First-principles data

Mg3MnSe4 (Pmn21) was studied in r2SCAN+rVV10 (remark: without LO-TO splitting), where its maximum zone-center phonon frequency (no LO-TO splitting) equals 306 cm^-1. ThPo2Br2 (C2/m) (at 300 K) was studied in r2SCAN+rVV10, where its wavenumber below which modes carry 50% of the heat in a polycrystal with 100 nm grains equals 26 cm^-1 and its wavenumber below which modes carry 90% of the heat in a polycrystal with 100 nm grains equals 68 cm^-1. Within HSE06 with spin–orbit coupling, electrons in wurtzite-stannite Cu2CdGeS4 (Pmn21) is found to have a S at carrier concentration 1e+18 cm⁻³ and T = 300 K of -279 μV K⁻¹, a S at carrier concentration 1e+19 cm⁻³ and T = 300 K of -112 μV K⁻¹ and a S at carrier concentration 1e+20 cm⁻³ and T = 300 K of -30 μV K⁻¹. Within r2SCAN with spin–orbit coupling, holes in PbTi2O5 (Pmmn) is found to have a (PF/τ)_max (300 K) of 10 ×10¹⁰ W/(m K² s), a (PF/τ)_max (600 K) of 23 ×10¹⁰ W/(m K² s) and a (PF/τ)_max (900 K) of 31 ×10¹⁰ W/(m K² s).